Compound & Space group & System & Functional & Remark & Result \\
\hline
Sr4In2Au6Sn3Ge5 & Fmm2 & - & hybrid DFT (HSE06) & - & density of states within about 0.4 eV of the Fermi energy 0.234 states/eV per atom \\
Cr4MoN3 & P63/mmc & - & DFT (PBEsol) & - & density of states within about 0.4 eV of the Fermi energy 0.831 states/eV per atom; largest single-site spin moment (m_max) 2.007 μ_B \\
Ta4Co3Ir3Al6 & Fmm2 & ordering with Fmm2 symmetry, 75% of pairs unlike & DFT (r2SCAN) & - & density of states within about 0.4 eV of the Fermi energy 0.608 states/eV per atom; spin polarisation of the electronic states near the Fermi level -8.67 %; largest single-site spin moment (m_max) 1.746 μ_B \\
Ti2NbNi3Cu3Al3 & Imm2 & at 20 GPa & vdW-DF-C09 & - & density of states within about 0.4 eV of the Fermi energy 0.339 states/eV per atom \\
NiWSe4 & P2/c & - & DFT (PBEsol) & - & density of states within about 0.4 eV of the Fermi energy 0.626 states/eV per atom \\
Cd7S5SeTe & R3m & - & OFR2 & - & density of states within about 0.4 eV of the Fermi energy 0.112 states/eV per atom \\
η-manganese(II) nitride & - & ferromagnetic & AM05 & - & density of states within about 0.4 eV of the Fermi energy 0.808 states/eV per atom; spin polarisation of the electronic states near the Fermi level -3.95 % \\
Ti8Si2C3N & Cm & [001], [010] shear strain component = +3% & r²SCAN+rVV10 & - & density of states within about 0.4 eV of the Fermi energy 0.437 states/eV per atom; energy relative to the unstrained structure 5.433 meV atom⁻¹; shear stress τ 4.665 GPa \\
Sb3Ga3N5As & P3m1 & -0.5% biaxial strain in the (0001) plane & HSE06+D3(BJ) & - & density of states within about 0.4 eV of the Fermi energy 0.150 states/eV per atom \\
ordered Mg3Si0.5Ge1.5 & Imma & - & DFT (PBEsol) & - & density of states within about 0.4 eV of the Fermi energy 0.309 states/eV per atom; E − E(Amm2 ordering) 0.539 meV atom⁻¹ \\
C12H12Br4CuN2 & P-1 & +1.6% (100) biaxial strain & DFT-LDA & doubtful: a missing or small moment may come from starting with too little spin, or none & density of states within about 0.4 eV of the Fermi energy 0.098 states/eV per atom \\
Ru3Ni3GeSi5 & P4mm & - & hybrid DFT (HSE06) & - & density of states within about 0.4 eV of the Fermi energy 0.287 states/eV per atom \\
FeIr3 & Pm-3m & +1.5% biaxial strain in the (111) plane & DFT (PBEsol) & - & density of states within about 0.4 eV of the Fermi energy 1.122 states/eV per atom; largest single-site spin moment (m_max) 2.407 μ_B; energy relative to the unstrained structure 12.53 meV atom⁻¹; average in-plane stress (σ_xx + σ_yy)/2 (tensile > 0) 9.692 GPa \\
V11Mn & Immm & - & DFT (PBEsol) & - & density of states within about 0.4 eV of the Fermi energy 1.417 states/eV per atom; Hill shear modulus 41.24 GPa; Young's modulus E in the Hill approximation 116.0 GPa; ν (Hill average) 0.406; speed of sound (longitudinal, polycrystalline) 6.232 km s⁻¹; transverse acoustic velocity v_T in polycrystalline form 2.476 km s⁻¹ \\
MnCr2GeS6 & R3 & R3 order with 100% unlike pairs & DFT (PBEsol) & - & density of states within about 0.4 eV of the Fermi energy 0.462 states/eV per atom; spin polarisation of the electronic states near the Fermi level -58.40 %; largest single-site spin moment (m_max) 2.567 μ_B \\
Hf4Ni4BiSb3 & Fmm2 & - & rVV10 & - & density of states within about 0.4 eV of the Fermi energy 0.635 states/eV per atom \\
ordered Ta0.5Nb0.5O2 & Pmn2_1 & under an applied pressure of 10 GPa & DFT-LDA & - & density of states within about 0.4 eV of the Fermi energy 0.410 states/eV per atom \\
Fe3SiTe2 & P63/mmc & - & hybrid DFT (HSE06) & - & density of states within about 0.4 eV of the Fermi energy 0.278 states/eV per atom; spin polarisation of the electronic states near the Fermi level -6.46 %; largest single-site spin moment (m_max) 3.152 μ_B \\
VCoSi & Pnma & - & LAK & - & density of states within about 0.4 eV of the Fermi energy 0.559 states/eV per atom \\
V2Pt2Se7Te & P3m1 & ferromagnetic & r²SCAN+D3(BJ) & - & density of states within about 0.4 eV of the Fermi energy 0.439 states/eV per atom; spin polarisation of the electronic states near the Fermi level 68.95 %; largest single-site spin moment (m_max) 1.543 μ_B \\
BaPdAgBiSb & Pma2 & - & DFT-LDA & - & density of states within about 0.4 eV of the Fermi energy 0.405 states/eV per atom \\
CaMnO2 & P4/mmm & ferromagnetic alignment & DFT (r2SCAN) & - & density of states within about 0.4 eV of the Fermi energy 0.181 states/eV per atom; spin polarisation of the electronic states near the Fermi level 9.16 %; largest single-site spin moment (m_max) 3.477 μ_B \\
RaSr2Hg6As6 & P-31m & - & MS0 & doubtful & density of states within about 0.4 eV of the Fermi energy 0.093 states/eV per atom \\
Hf4NbS8Te2 & P3m1 & - & rVV10 & - & density of states within about 0.4 eV of the Fermi energy 0.317 states/eV per atom; Hill shear modulus 23.47 GPa; Young's modulus E in the Hill approximation 58.28 GPa; elastic constant C11 119.2 GPa; elastic constant C12 24.74 GPa; elastic constant C13 11.92 GPa \\
Fe3Cu5 & P2/m & under an applied pressure of 16 GPa & DFT (PBEsol) & doubtful & density of states within about 0.4 eV of the Fermi energy 0.862 states/eV per atom; largest single-site spin moment (m_max) 2.422 μ_B \\
ZrPt2In & P4_2/mmc & - & DFT (PBEsol) & - & density of states within about 0.4 eV of the Fermi energy 0.652 states/eV per atom \\
TiRhCoTl & I-4m2 & - & DFT-LDA & - & density of states within about 0.4 eV of the Fermi energy 0.799 states/eV per atom; largest single-site spin moment (m_max) 0.878 μ_B \\
Fe2IrZn & Cmmm & up-up-down spin configuration & DFT (PBEsol) & - & density of states within about 0.4 eV of the Fermi energy 1.034 states/eV per atom; spin polarisation of the electronic states near the Fermi level -5.47 %; largest single-site spin moment (m_max) 2.308 μ_B; energy difference E − E(ferromagnetic start) 62.26 meV per Fe atom \\
MnGaSn & I4/mmm & spins ferromagnetic & DFT (PBEsol) & - & density of states within about 0.4 eV of the Fermi energy 0.608 states/eV per atom; spin polarisation of the electronic states near the Fermi level -9.98 %; largest single-site spin moment (m_max) 2.205 μ_B \\
Ti6O & P-31c & -1% (0001) biaxial strain & r²SCAN-L & - & density of states within about 0.4 eV of the Fermi energy 0.807 states/eV per atom \\
Pd6AlBi & Amm2 & - & DFT (r2SCAN) & - & density of states within about 0.4 eV of the Fermi energy 0.421 states/eV per atom \\
AgRu2Al3In & Amm2 & +3.6% (001) biaxial strain & DFT (PBEsol) & - & density of states within about 0.4 eV of the Fermi energy 0.463 states/eV per atom; energy relative to the unstrained structure 22.27 meV atom⁻¹; average in-plane stress (σ_xx + σ_yy)/2 (tensile > 0) 6.508 GPa \\